Computed values

[HISS] O vacancy near the interface of Hf0.5Zr0.5O2/SiO2 on the (001) surface of Si, 2.1 Å into the amorphous SiO2 from interface 2, the first interface of SiO2 with Hf0.5Zr0.5O2, at a site bonded to 2 Si (remark: one site in one model; shallow levels aren't counted; includes a wider rearrangement of the stack): stable charge with the Fermi level at the VBM of Si = 2 e, stable charge with the Fermi level at the CBM of Si = 0.00 e
[HISS] N on Si's site near the interface of nitrided SiO2 on Si(001), 4.2 Å into the Si from interface 1 (remark: one site in one model; shallow levels aren't counted): stable charge with the Fermi level at the VBM of Si = 1 e, stable charge with the Fermi level at the CBM of Si = -1 e
[HSE06 hybrid DFT] a Si vacancy near the interface of HfO2 on Si(001), 1.6 Å into the Si from interface 2, the lower (001) face of Si against HfO2, at a site bonded to 4 Si (remark: one site in one model; shallow levels aren't counted; the defect moves or rebonds away from this site; includes a wider rearrangement of the stack; a charge may be bound only by the small cell): stable charge with the Fermi level at the VBM of Si = 2 e, stable charge with the Fermi level at the CBM of Si = -2 e
[HSE06 hybrid DFT] hydrogen–oxygen-vacancy complex in the vicinity of the Si(001)–Si4O5N2 interface, 1.5 Å into the amorphous Si4O5N2 from interface 1 (remark: one site in one model; shallow levels aren't counted; the passivant doesn't stay bonded at the defect): stable charge with the Fermi level at the VBM of Si = 1 e, stable charge with the Fermi level at the CBM of Si = -1 e